First-principles data

Within hybrid DFT (HSE06), the barium–fluorine complex (BaHf–FO) in monoclinic HfO2 (charge 0, spin 1/2, on the O site with 3 Hf at a mean 2.08 Å, about C1 symmetry, nucleus: Ba with 1 F at 2.40 Å and 7 O at 2.40 to 3.25 Å, part of the defect, 4.43 Å from the atom with the most spin) (remark: this charge is never the stable one; the isotropic part lacks core polarization) is found to have a principal ¹³⁷Ba hyperfine value (smallest in size) of 56.6 MHz, a principal ¹³⁷Ba hyperfine value (middle in size) of 57.0 MHz and a principal ¹³⁷Ba hyperfine value (largest in size) of 139 MHz.